Computed values

Task: estimate the optB88-vdW//PBE0-D3(BJ) result for the gas-phase reaction CH3C(O)CHCCH2 → CH3CO + CH2CCH (remark: not checked against measurements).
Answer: heat of reaction, ΔH, at 298 K 308.6 kJ/mol

Q: What does HSE06+D3(BJ)//r2SCAN+rVV10 give for Co_4 cluster supported on a WS₂ monolayer (lowest form found, unreacted with the surface) (remark: the same calculation in r2SCAN+rVV10 missed its lab check; rests on an intact structure that is metastable against reacting with the surface)?
A: The energy to split into supported clusters of 2 and 2 atoms is 1.46 eV.

Q: What does ωB97M-V//ωB97X-D3(BJ) give for gaseous Mo(NtBu)2(NH2) (name: amidobis(tert-butylimido)molybdenum)?
A: The ΔE for cation relaxation from the neutral equilibrium structure is -0.48 eV and the energy of the relaxed anion relative to the anion at the neutral geometry is -0.16 eV.

Q: What does rev-vdW-DF2 give for CH₃ adsorbed on W(110) (1.14 nm² cell)?
A: The electron work function at a surface coverage of 12.3 nm⁻² is 3.93 eV and the mean Bader charge per adsorbate at 12.3 per nm² is -0.45 e.

Q: What does rev-vdW-DF2 give for H₂ on Al-terminated RuAl(100)?
A: The change in zero-point energy upon adsorption is 0.03 eV, the total net Bader charge summed over the adsorbate atoms is -0.02 e, the ΔΦ_ads at an area of 1.07 nm² per adsorbate is -0.01 eV and the highest harmonic vibrational frequency of the adsorbate is 4250 cm^-1.

Task: estimate the LAK on r2SCAN geometries result for an O atom (bonded to 4 In; 3.62 Å from the defect) at an O vacancy holding two H (charge 0; as two H on metals; the missing O was bonded to 3 In; nearest metals In at 1.9 Å, In at 2.1 Å, In at 2.1 Å, In at 3.7 Å and In at 3.7 Å) in amorphous ternary oxide containing indium and gallium in a mole ratio of 3 to 1 (remark: such values missed their lab check; a learned potential made the glass).
Answer: C_Q (e²qQ/h) of ¹⁷O 2.85 MHz

Task: estimate the G0W0 from r2SCAN + r2SCAN+rVV10 relaxation energies result for B on Te's site in ZnTe (space group F-43m) (remark: spin-orbit coupling matters here, and is left out; an unsure finite-size correction; not converged with the cell's size; not checked against measurements).
Answer: trap level E_t − E_v (3-/2-) 1.93 eV

Q: What does r2SCAN+rVV10 give for wurtzite ZnSe, 180° domain wall, (314̄0) wall plane (an IDB* with a kink every 3½ cells, whose step moves those kinks, at +3% biaxial strain across the polar axis) (remark: not checked against measurements)?
A: The σ_DW is 127.8 mJ/m², the DW migration barrier (whole wall, one step) is 51.3 mJ/m², the electric field at which the barrier to whole-wall motion vanishes at 0 K is 20 MV/cm and the ΔP between the adjacent domains is 109.5 μC/cm2.

Task: estimate the r2SCAN with HSE06 band edges result for P_O in polar orthorhombic ZrO₂ (on the 4a site with 3 Zr + 1 O neighbours at a mean 2.23 Å) (remark: this method missed its lab check on levels).
Answer: ZPL energy for hole capture by the -1 charge state 3.09 eV, Franck-Condon shift d_FC for capture of a hole by a center of charge -1 0.90 eV, mean energy of the phonons coupled to hole capture by a centre of charge -1 59 meV, Huang–Rhys factor S (lower bound, hole capture, q = -1) 15.4, classical barrier for nonradiative hole capture in charge state -1 1.33 eV and emission FWHM at 300 K for hole capture in charge state -1 0.60 eV

Q: What does ωB97M-V//PBE0-D3(BJ) give for the gas-phase reaction BiH2(SiMe3) → BiH2 + SiMe3 (remark: not checked against measurements)?
A: The bond dissociation enthalpy at 298 K is 231.7 kJ/mol, the reaction free energy at 298 K and 1 bar is 185 kJ/mol, the reaction free energy at 500 K and 1 bar is 153 kJ/mol and the reaction free energy at 700 K and 1 bar is 122 kJ/mol.

Task: estimate the CCSD(T)//ωB97X-D3(BJ) result for gaseous Ge(O)H2 (name: dihydridooxogermanium) (remark: not checked against measurements; the ion is at best metastable).
Answer: ionization energy (adiabatic) 9.99 eV

Task: estimate the ωB97M-V//ωB97X-D3(BJ) result for the dissociation of gaseous GeF₃(OH)⁻ into GeF₃⁻ and OH (remark: not checked against measurements).
Answer: dissociation energy (T = 0 K) 1.65 eV

Q: What does LAK on r2SCAN geometries give for a Zn atom (bonded to 5 O at 1.93 to 2.21 Å) in amorphous InGaZnO₄ quenched at 3 K/ps (defect-free, quenched sample 5) (remark: such values missed their lab check; a learned potential made the glass)?
A: The ⁶⁷Zn quadrupole coupling constant (C_Q) is -18.3 MHz.

Task: estimate the transition-state theory with Eckart tunneling on PBE0-D3(BJ)//ωB97X-D3(BJ) result for the gas-phase abstraction SiH2Cl2 + SiH3 → SiH2Cl + SiH3Cl.
Answer: log10 of the high-pressure-limit rate constant (cm³ molecule⁻¹ s⁻¹) at 100 °C -21.5, log10 of the high-pressure-limit rate constant (cm³ molecule⁻¹ s⁻¹) at 200 °C -19.7, log10 of the high-pressure-limit rate constant (cm³ molecule⁻¹ s⁻¹) at 300 °C -18.5 and log10 of the high-pressure-limit rate constant (cm³ molecule⁻¹ s⁻¹) at 400 °C -17.7

Q: What does optB88-vdW//r2SCAN+rVV10 give for bis(diethylamino)silane adsorbed on a full inhibitor layer of (dimethylamino)trimethylsilane (bound by SiMe3(NMe2) → SiC5H14N* + ½ H2; 1.9 per nm²), less one molecule per cell, on Ru (0001), bare (1.57 nm² cell) (remark: not checked against measurements; the inhibitors move aside, over an unknown barrier)?
A: The energy of molecular adsorption, with negative values meaning bound is -3.39 eV.

Q: What does DD-RSH-CAM give for C_N in wurtzite AlN (remark: this method missed its lab check)?
A: The trap level E_t − E_v (1+/3+) is 0.82 eV, the trap depth E_c − E_t (1+/3+) is 5.57 eV, the trap level E_t − E_v (0/1+) is 1.30 eV, the donor ionization energy (0/1+) is 5.09 eV, the acceptor ionization energy (1-/0) is 2.30 eV and the trap depth E_c − E_t (1-/0) is 4.10 eV.

Q: What does r2SCAN meta-GGA give for GaAs (F-43m) with Ge on 1.56% of the As sites (3.4×10²⁰ cm⁻³) (periodic array of neutral dopants, at the undoped r2SCAN lattice, no spin-orbit coupling) (remark: not checked against measurements)?
A: The VBM shift upon doping, with host-core alignment is 0.077 eV, the band-unfolding weight of the VBM state is 93 %, the Ge character of the VBM is 4.5 %, the ΔE_C on doping (host-core aligned) is 0.037 eV, the CBM spectral weight is 98 % and the Ge character of the CBM is 0.4 %.

Task: estimate the r2SCAN+rVV10 result for the reaction O(g) → O(surface) on bare TiN(100) following oxygen adsorption, 16.8 × 10¹⁴ cm⁻² O added (0.71 nm² cell) (remark: not checked against measurements; a rebuilt layer, which a real surface needn't reach; the slab may be too thin).
Answer: ΔE_r averaged over coverage from 0 to this value -6.12 eV

Q: What does B2GP-PLYP-D3(BJ)//ωB97X-D3(BJ) give for dissociative electron attachment to gas-phase YCl₂I yielding Cl⁻ and YClI (remark: not checked against measurements)?
A: The thermodynamic threshold energy at 0 K is 1.71 eV.

Q: What does RPBE on r2SCAN geometries give for the (111) antiphase boundary in cubic GaNi₃ (space group Pm3̄m) (with a shift of 1/2[1-10], after sliding sideways from the ideal structure) (remark: the same calculation in r2SCAN missed its lab check)?
A: The fault energy per unit area is 72.0 mJ/m².

Task: estimate the r2SCAN+rVV10 result for an inhibitor layer of butanethiol (bound by BuSH + OH* → C4H9S* + H2O) on wurtzite ZnO(0001) surface hydroxylated with 5.6 OH/nm² at bridging sites (1.44 nm² cell) (remark: this method missed its lab check on layers' densities and losses).
Answer: areal density at saturation (limit: no sites left, or further molecules bound more than 1.0 eV less strongly than the first) 5.5 molecules per nm²

Task: estimate the r2SCAN molecular dynamics result for one impact of a neutral 5 eV F atom on fluorinated monoclinic HfO2(-111), with 18.3 F per nm² (incident along the normal, on a line that passes 1.14 Å from F 1.0 Å above the top and 1.30 Å from Hf 0.5 Å below the top, slab at 0 K, at the moment of the greatest force on the projectile) (remark: the total energy wasn't well conserved; one trajectory, not a mean).
Answer: projectile's kinetic energy 3.28 eV

Q: What does r2SCAN meta-GGA give for a free-standing 0.57 nm diameter [110] nanowire of IrAl (space group Pm-3m) (8 atoms per repeat, as Al4Ir4)?
A: The electronic DOS per atom at the Fermi energy (smearing applied, Fermi energy in the bandgap) is 0.0318 states/(eV atom).

Task: estimate the HSE06 on r2SCAN geometries result for an O atom (bonded to 3 Ga and 1 Zn; to 2 Ga and 1 Zn without the defect; 3.01 Å from the defect) at interstitial H (charge -1; as H on metal; nearest metals Zn at 1.6 Å, Ga at 1.9 Å, Zn at 2.3 Å, Ga at 2.8 Å and Ga at 3.0 Å) in non-crystalline In–Ga–Zn oxide with [In]:[Ga]:[Zn] = 2:3:1 (remark: such values missed their lab check; a learned potential made the glass; usually not the lowest form at this charge).
Answer: C_Q (e²qQ/h) of ¹⁷O -2.31 MHz

Task: estimate the r2SCAN meta-GGA result for Zr substituting for Ni at the Σ5 (310)[001] symmetric tilt grain boundary in CsCl-type NiAl (substituting on the most open Ni site, one solute atom per 0.78 nm²) (remark: not checked against measurements).
Answer: segregation energy E_seg (zero: solute substituting in bulk NiAl, negative: bound) -2.67 eV

Task: estimate the HSE06+rVV10 on r2SCAN+rVV10 geometries result for Bi adatom on free-standing h-BN monolayer containing a four-atom nanopore (one N and its three nearest neighbours) with one H attached to each of its 6 rim atoms (remark: not checked against measurements; assumes that the spin changes freely).
Answer: E_b for penetration through the sheet, from the landing site 2.66 eV

Task: estimate the optB88-vdW//rev-vdW-DF2 result for a (211)-oriented tetragonal MoSi₂ surface (space group I4/mmm) (outer planes as cut: Si/Si/Mo/Si at depths of 0.0/0.5/0.9/1.4 Å, axes: 3.2 × 3.2 × 7.9 Å) (remark: not checked against measurements).
Answer: work function φ 5.19 eV
Experiment gives MoSi2 (I4/mmm) a work function of 4.73 eV.

Task: estimate the PBEsol on HSE06 geometries result for Crᵢ-Ge_Si in c-Si (charge +1, spin 5/2, about C2v symmetry, nucleus: Si with 4 Si at 2.33 to 2.35 Å, 4.8 Å from the atom with the most spin, mean of 2 alike) (remark: the isotropic part lacks core polarization).
Answer: isotropic hyperfine constant a(²⁹Si) -3.28 MHz and b(²⁹Si) (A∥ = a + 2b) -0.43 MHz

Q: What does transition-state theory on optB88-vdW//r2SCAN+rVV10 give for the reaction C5H7O2* + H2 → Hacac + H* at a full inhibitor layer of acetylacetone (enol) (bound by Hacac + NH2* → C5H7O2* + NH3; 3.4 per nm²) on amorphous Si₃N₄ with 4.3 NH₂ and 4.3 NH per 100 Å² of surface (1.16 nm² cell, gas at 10 Pa) (remark: r2SCAN+rVV10 missed its lab check on layers' densities and losses; its edge-sharing tetrahedra may be unusually reactive; one patch of a glass that a learned potential made; the slab has a lower form)?
A: The E_a,des of the gaseous product at 250 °C (Arrhenius) is 0.73 eV and the log10[k_des(product) (s⁻¹)] at 250 °C is 10.1.

Task: estimate the PW6B95-D3(BJ)//ωB97X-D3(BJ) result for the ScCl₃·CH₃CH(CH₃)OH adduct preceding gas-phase protolysis to Sc(CH₃CH(CH₃)O)Cl₂ and HCl (singlet) (remark: not checked against measurements).
Answer: H_rel (298 K, separated reactants as zero) -148.0 kJ/mol

Task: estimate the DFT (PBEsol) result for wurtzite GaN with In on 8.33% of the cation sites ((0001) film at -3% biaxial strain, one quasi-random Ga44In4N48 cell) (remark: not checked against measurements).
Answer: static relative permittivity ε_r normal to c at constant strain 9.69 and κ_33 (static, fixed strain) 11.15

Q: What does r2SCAN meta-GGA give for NaCl-type LuS (r2SCAN structure)?
A: The ballistic conductance per unit area across the (001) plane is 0.741 ×10¹⁵ S/m², the ballistic conductance per unit area across the (110) plane is 0.816 ×10¹⁵ S/m² and the ballistic conductance per unit area across the (111) plane is 0.843 ×10¹⁵ S/m².